the reaction N2H4* → NH2NH* + H* on Mo(110) precovered with 2.7 CH2CHCH2 per nm², 1.12 nm² cell | rev-vdW-DF2 (remark: this method missed its lab check on clean surfaces' barriers; any barrier to entering the layer is left out) | transition-state energy relative to the gas-phase reactant: -0.56 eV
reaction Ir(EtCp)(chd)* → Ir(chd)* + (EtCp)* on Ir(111) precovered with 1.2 (EtCp) per nm², 1.61 nm² cell, chd: 1,3-cyclohexadiene | RPBE//rev-vdW-DF2 (remark: any barrier to entering the layer is left out; DFT didn't follow the whole path; the saddle is mainly another motion than the bond's breaking) | transition-state energy relative to the gas-phase reactant: 2.51 eV
reaction Ru(C2H5)Cp(CO)2* → Ru(cyclo[CCHCHCHCH])(C2H5)(CO)2* + H* on Ru(0001) precovered with 3.1 C2H5 per nm², supercell area of 1.59 nm² | RPBE//rev-vdW-DF2 | transition-state energy relative to the gas-phase reactant: 1.13 eV | ΔEa,app (covered − clean), with gas-phase reference states: 0.98 eV